- Pt₂CoRb₂S₄ in C2/m: r2SCAN+rVV10 rubidium 4p occupation number per atom 6.0, normalized first moment of the occupied Rb 4p projected density of states about the VBM -11.78 eV, cobalt 3d occupation number per atom 7.7, normalized first moment of the occupied Co 3d projected density of states about the VBM -1.83 eV, platinum 5d occupation number per atom 8.7, normalized first moment of the occupied Pt 5d projected density of states about the VBM -3.39 eV
- PdRh₃Zr₄ in Pm: DFT (r2SCAN) perceptual lightness L* 77, CIELAB a* 0.00, yellowness (b*) 1, chroma C* 1
- NiK₄P₂S₈ in P1̄: r2SCAN+rVV10 normalized first moment of the occupied S 3p projected density of states about the VBM -2.74 eV
- MoSc₂Ge₂ in P4/mbm: DFT (r2SCAN) plasma energy 1.57 eV, Fermi velocity v_F (rms) 2.12 ×10⁵ m/s, ρλ 46.9 ×10⁻¹⁶ Ω m², ω_p,min 1.47 eV, ħω_p (max) 1.75 eV, product of resistivity and electron mean free path along the most favourable axis 41.9 ×10⁻¹⁶ Ω m²